First-principles data

| Formula | Symmetry | Case | Theory | Result |
|---|---|---|---|---|
| WTi4C5 | R-3m, No. 166 | +1.2% uniaxial strain along [0001] | DFT-PBE | volume 10.3 Å³/atom |
| HfTi2IrSi4 | Pm | +2.4% biaxial strain in the (001) plane | DFT-r2SCAN | longest distance from Hf to its first shell of neighbours 2.817 Å; strain normal to the (001) plane -2.711 % |
| KVO2 | P4/mmm | - | SCAN | density of states within about 0.2 eV of the Fermi level 0.579 states/eV per atom; mean Fermi velocity 2.023 10⁵ m/s; spin polarisation near the Fermi level 100 %; largest spin moment on one atom 2.195 μB |
| K2Li2OI2 | I4/mmm, No. 139 | - | SevenNet-0 (machine-learned potential) | elastic constant C11 20.65 GPa; elastic constant C12 2.02 GPa; elastic constant C13 12.45 GPa; elastic constant C33 50.86 GPa; elastic constant C44 -5.36 GPa |